Calculations on a free-standing (110) slab of tetragonal (P42/nmc) Hf₀.₅Zr₀.₅O₂ with 6 cation layers (indexed on a 3.6 × 3.6 × 5.2 Å cell, Hf and Zr in alternate planes, with 1 × (O replaced by 2 Cl) on each face per 26 Å² cell) with r2SCAN+rVV10 (remark: not checked against measurements; the film left that phase as it relaxed, and what it became depends on the search) yield an excess stress per face along the cell's 5.06 Å edge (positive if tensile) of -5.32 N/m, an excess stress per face perpendicular to the cell's 5.06 Å edge (positive if tensile) of -3.11 N/m and a magnitude of the shear excess stress per face along the cell's 5.06 Å edge of 0.98 N/m.

With r2SCAN+rVV10, we obtain for a substrate-free ZrO₂ film with a thickness of 8 cation layers, cut parallel to the (101) plane of the polar Pca21 crystal (polar axis c, with 3 H2O taken up on each face per 37 Å² cell) (remark: not checked against measurements; includes the effect of the field from its faces' net charge; it may have no barrier to the lower form; only metastable) an excess stress per face along the cell's 5.06 Å edge (positive if tensile) of -1.10 N/m, an excess stress per face perpendicular to the cell's 5.06 Å edge (positive if tensile) of -0.31 N/m and a magnitude of the shear excess stress per face along the cell's 5.06 Å edge of 0.64 N/m.